Within a collision-limit estimate on ωB97M(2)//PBE0-D3(BJ), the gas-phase reaction TiCl3(OCH2CF3) → TiCl3 + OCH2CF3 (remark: not checked against measurements) is found to have an upper-limit estimate of log10(k∞ / s⁻¹) at T = 200 °C of -24.8, an upper-limit estimate of log10(k∞ / s⁻¹) at T = 300 °C of -17.2 and an upper-limit estimate of log10(k∞ / s⁻¹) at T = 400 °C of -11.8.
one Cr atom on free-standing monolayer h-BN with a single B vacancy, at 6% biaxial tension was studied in rev-vdW-DF2 on r²SCAN+rVV10 geometries (remark: the same calculation in r2SCAN+rVV10 missed its lab check), where its −ΔE_ads at the most stable site, relative to the free atom equals 9.68 eV, its relative energy of the permeation transition state (reference: isolated atom) equals -9.37 eV, its most favorable site energy, adatom on the perfect sheet as reference equals -9.35 eV and its energy relative to an adatom on the pristine sheet at the transition state for passing through equals -9.05 eV.
The etch step (*NH)SiF3 + HF(g) + H2O(g) → *NH2 + H2O(g) + SiF4(g) (HF breaking the last Si-N back bond, with H2O as the proton's relay) on α-cristobalite SiO2(101) surface with 4.9 single silanols/nm² (supercell cross-section 1.63 nm²) was studied in HSE06-D3(BJ)//r²SCAN+rVV10 with a CCSD(T) cluster correction (remark: r2SCAN+rVV10 missed its lab check on barriers; a lower path may exist), where its activation energy Ea with respect to the adsorbed reactant state equals 1.07 eV, its ETS (relative to separated reactants) equals -0.11 eV, its reverse activation barrier measured from an intermediate state equals 1.26 eV and its overall energy barrier (largest increase from any state to a subsequent one, including desorption) equals 1.07 eV.
Within PBEsol ΔSCF on r²SCAN+rVV10 geometries, an O atom (in C6H15O3Si; bonded to C and Si, and to Zn of the surface) of reacted Si(OEt)4 (split into C6H15O3Si (on O and Zn) and C2H5O (on Zn)) on bare amorphous InGaZnO4 substrate (surface concentration Γ = 0.86 nm⁻²) (remark: not checked against measurements; one small patch, and a learned potential made the glass; other products may be lower) is found to have an O 1s BE shift from O bonded to C and Si in TEOS vapor of 0.83 eV.